Simulation summary

## cubic AlAs, hydrogen dopant on an arsenic site, under the most favourable growth conditions for the dopant, Δμ_H = -0.71 eV and Δμ_As = -1.25 eV relative to the elemental phases
r2SCAN with HSE06 band edges results
remark: an unsure finite-size correction; not checked against measurements
formation energy with Fermi level at valence band top (charge -3): 9.86 eV

## wurtzite CdS [P63mc], Zn on Cd's site, in the growth that favours it most, with chemical potentials relative to the elements of -0.38 eV for Zn and 0 eV for Cd
r2SCAN+rVV10 with HSE06 band edges results
remark: not checked against measurements
formation energy with Fermi level at valence band top (charge +2): 0.73 eV
formation energy with Fermi level at valence band top (charge 0): 0.11 eV
formation energy with Fermi level in mid gap: 0.11 eV

## ordered Sc₀.₁₂₅Al₀.₈₇₅N [Cm], carbon dopant on an aluminum site, ordered alloy, lattice site 2a, coordination shell N ×4 at avg. 1.91 Å, best-case growth for forming this defect, Δμ(C) = 0 eV, Δμ(Al) = -2.23 eV w.r.t. the pure elements
r2SCAN with HSE06 band edges results
remark: the host itself is unstable; the chemical potentials are unsure; not checked against measurements
formation energy with Fermi level at valence band top (charge +1): 1.71 eV
formation energy with Fermi level at valence band top (charge 0): 5.18 eV
formation energy with Fermi level at valence band top (charge -1): 8.43 eV
formation energy with Fermi level at valence band top (charge -2): 13.35 eV
formation energy with Fermi level in mid gap: 4.39 eV

## anatase TiO2 [I41/amd], interstitial Pd, in the growth that favours it most, with chemical potentials relative to the elements of 0 eV for Pd
r2SCAN with HSE06 band edges results
remark: a lower state may be missing; an unsure finite-size correction; not checked against measurements
formation energy with Fermi level at valence band top (charge +4): -5.89 eV

## ordered Hf₀.₅Zr₀.₅O₂ [P1̄], tantalum dopant on a hafnium site, atomically ordered alloy, growth limit most favourable to defect formation, tantalum and hafnium chemical potentials of -0.09 and -2.83 eV, respectively, measured from the elements
r2SCAN with HSE06 band edges results
remark: not checked against measurements
formation energy with Fermi level at valence band top (charge +1): -3.89 eV
formation energy with Fermi level at valence band top (charge 0): 0.61 eV
formation energy with Fermi level at valence band top (charge -1): 5.49 eV
formation energy with Fermi level at valence band top (charge -3): 16.35 eV
formation energy with Fermi level in mid gap: -1.20 eV

## monoclinic HfO₂ [P2₁/c], copper dopant on a hafnium site, under the most favourable growth conditions for the dopant, Δμ_Cu = -0.47 eV and Δμ_Hf = -9.21 eV relative to the elemental phases
r2SCAN with HSE06 band edges results
remark: not checked against measurements
formation energy with Fermi level at valence band top (charge -3): 10.50 eV
formation energy with Fermi level in mid gap: 0.75 eV

## alpha-GeTe, nickel in an interstitial position, dopant-favourable growth limit, μ_Ni − μ_Ni(elemental) = -0.57 eV
r2SCAN+rVV10 with HSE06 band edges results
remark: a lower state may be missing; the defect may not keep this charge in a larger cell; not checked against measurements
formation energy with Fermi level at valence band top (charge +3): 2.01 eV
formation energy with Fermi level at valence band top (charge -1): 2.21 eV
formation energy with Fermi level at valence band top (charge -2): 3.06 eV

## YAG (Y₃Al₅O₁₂), molybdenum in an interstitial position, dopant-favourable growth limit, μ_Mo − μ_Mo(elemental) = 0 eV
r2SCAN with HSE06 band edges results
remark: a lower state may be missing; an unsure finite-size correction; not checked against measurements
formation energy with Fermi level at valence band top (charge +6): -8.76 eV
formation energy with Fermi level at valence band top (charge +5): -8.07 eV
formation energy with Fermi level at valence band top (charge +4): -6.60 eV
formation energy with Fermi level at valence band top (charge +3): -3.92 eV
formation energy with Fermi level in mid gap: 5.46 eV